Simulation summary

Formula  Space group  Case  Method  Remark  Result
cobalt nickel cadmium nitride (Co₂NiCdN)  P4/mmm  -  SCAN  doubtful: the cells may be in different spin or electronic states, so their differences needn't come from the stated change  N(E) within ~0.2 eV of E_F 0.253 states/eV per atom; spin polarization near E_F -13.52 %; largest single-site spin moment (m_max) 1.423 μB
calcium yttrium zinc germanide (CaYZn₂Ge₂)  P-3m1  -  DFT (r2SCAN)  -  N(E) within ~0.2 eV of E_F 0.329 states/eV per atom; shear modulus (VRH average) 49.51 GPa; Young's modulus (Voigt–Reuss–Hill average) 119.9 GPa; elastic constant C11 175.6 GPa; elastic constant C12 40.54 GPa; elastic constant C13 33.11 GPa
ZrTi₂SSe₅  Cm  -  r2SCAN+rVV10  -  N(E) within ~0.2 eV of E_F 0.104 states/eV per atom
TaVAu6  Cmmm  -  DFT (PBEsol)  -  N(E) within ~0.2 eV of E_F 0.714 states/eV per atom; spin polarization near E_F 46.17 %; shear modulus (VRH average) 52.07 GPa; Young's modulus (Voigt–Reuss–Hill average) 142.8 GPa; largest single-site spin moment (m_max) 2.167 μB; isotropic Poisson ratio (VRH) 0.371
Ti₂V₂GeSi  P4mm  -  hybrid DFT (HSE06)  -  N(E) within ~0.2 eV of E_F 0.400 states/eV per atom
Sc2SiSe  R-3m  -  optB88-vdW  -  N(E) within ~0.2 eV of E_F 0.237 states/eV per atom; average Fermi velocity 4.986 10⁵ m/s
Ta-Ti-Ir-Rh compound Ta₂Ti₂Ir₃Rh  Fmmm  -  DFT (r2SCAN)  -  N(E) within ~0.2 eV of E_F 0.887 states/eV per atom
Sc-Zr-Rh-Cu compound ScZrRhCu  F-43m  -  DFT (LDA)  -  N(E) within ~0.2 eV of E_F 0.739 states/eV per atom; average Fermi velocity 3.951 10⁵ m/s
lanthanum phosphide (La₂P)  Pnnm  -  DFT (r2SCAN)  -  N(E) within ~0.2 eV of E_F 1.235 states/eV per atom; shear modulus (VRH average) 16.11 GPa; Young's modulus (Voigt–Reuss–Hill average) 41.54 GPa; isotropic Poisson ratio (VRH) 0.289; longitudinal sound speed in the polycrystalline material 3.267 km/s; polycrystalline shear wave velocity 1.779 km/s
Mn-Co-Sn compound MnCo₂Sn₄  R-3m  -  hybrid DFT (HSE06)  -  N(E) within ~0.2 eV of E_F 0.221 states/eV per atom
molybdenum gallium carbide (Mo₂GaC)  P-6m2  -  HSE03  -  N(E) within ~0.2 eV of E_F 0.434 states/eV per atom; average Fermi velocity 4.663 10⁵ m/s
Ca-Ag-Ga compound Ca₂AgGa  P4/mmm  -  DFT (LDA)  -  N(E) within ~0.2 eV of E_F 0.621 states/eV per atom
TiMoCN  P4mm  -  SOGGA  -  N(E) within ~0.2 eV of E_F 0.516 states/eV per atom
Y-Pt-Au compound Y₂PtAu  Amm2  -  hybrid DFT (HSE06)  -  N(E) within ~0.2 eV of E_F 0.510 states/eV per atom; average Fermi velocity 5.516 10⁵ m/s
GaAlPBi  P3m1  lattice parameters set to GaAlPSb values  vdW-DF3-opt2  -  N(E) within ~0.2 eV of E_F 0.156 states/eV per atom; average Fermi velocity 3.308 10⁵ m/s
Ta-Nb-Mo compound TaNb₂Mo₅  I4/mmm  -1.5% biaxial strain parallel to (001), zero out-of-plane strain  DFT (r2SCAN)  -  N(E) within ~0.2 eV of E_F 0.505 states/eV per atom; strain energy per atom 13.51 meV/atom; mean in-plane stress (negative in compression) -9.083 GPa
CuGePTe  R3m  -  DFT (r2SCAN)  -  N(E) within ~0.2 eV of E_F 0.289 states/eV per atom; average Fermi velocity 4.400 10⁵ m/s
Zr-Pd-Au compound ZrPd₃Au₂  Cmmm  (001) plane strained biaxially by -1%  OFR2  -  N(E) within ~0.2 eV of E_F 0.359 states/eV per atom; strain energy per atom 2.063 meV/atom; mean in-plane stress (negative in compression) -2.235 GPa
V2Mn3Al  P4/mmm  -  AM05  doubtful  N(E) within ~0.2 eV of E_F 0.839 states/eV per atom; spin polarization near E_F -37.73 %; largest single-site spin moment (m_max) 1.965 μB
Sc-Mn-Ru-Sn compound Sc₂MnRu₂Sn  P-3m1  -  r2SCAN+rVV10  -  N(E) within ~0.2 eV of E_F 0.251 states/eV per atom; spin polarization near E_F -27.08 %; largest single-site spin moment (m_max) 3.723 μB
CoGe₂ (cobalt digermanide)  Fm-3m  -  mBEEF  -  N(E) within ~0.2 eV of E_F 0.436 states/eV per atom; average Fermi velocity 6.250 10⁵ m/s
Ba-Au-Zn compound BaAuZn₂  R-3m  -  DFT (LDA)  -  N(E) within ~0.2 eV of E_F 0.675 states/eV per atom; average Fermi velocity 5.260 10⁵ m/s
Pd-Ni-Sn compound PdNi₂Sn₄  R-3m  under an applied pressure of 16 GPa  TASK  -  N(E) within ~0.2 eV of E_F 0.270 states/eV per atom
B19 nitinol  -  -  MS-B86bl  -  N(E) within ~0.2 eV of E_F 0.937 states/eV per atom; average Fermi velocity 2.842 10⁵ m/s
barium aluminum silicide (Ba₂AlSi)  Amm2  -  LAK  -  N(E) within ~0.2 eV of E_F 0.654 states/eV per atom; average Fermi velocity 2.483 10⁵ m/s
Hf-Ti-Pd compound HfTi₃Pd₂  P4mm  -  OFR2  -  N(E) within ~0.2 eV of E_F 0.663 states/eV per atom
nickel gallium silicide (Ni₂GaSi)  P6₃/mmc  -  vdW-DF2  -  N(E) within ~0.2 eV of E_F 0.354 states/eV per atom
Ti-Co-Cu compound TiCo₄Cu₃  I4/mmm  -  optB88-vdW  -  N(E) within ~0.2 eV of E_F 1.159 states/eV per atom; spin polarization near E_F -57.83 %; largest single-site spin moment (m_max) 1.177 μB
barium gold germanide (BaAuGe₃)  I4mm  lattice parameters set to BaIrGe₃ values  MS2  -  N(E) within ~0.2 eV of E_F 0.221 states/eV per atom
Ba-Hg compound BaHg₂  Imma  -  DFT (r2SCAN)  -  N(E) within ~0.2 eV of E_F 0.731 states/eV per atom
fcc aluminum  -  under +3.38% shear between [001] and [110]  HSE12s  -  N(E) within ~0.2 eV of E_F 0.342 states/eV per atom; average Fermi velocity 16.05 10⁵ m/s
Zr-In compound ZrIn₃  I4/mmm  (001) plane strained biaxially by +2.4%  r2SCAN+D3(BJ)-ATM  -  N(E) within ~0.2 eV of E_F 0.388 states/eV per atom; average Fermi velocity 6.030 10⁵ m/s; strain energy per atom 14.87 meV/atom; mean in-plane stress (negative in compression) 4.143 GPa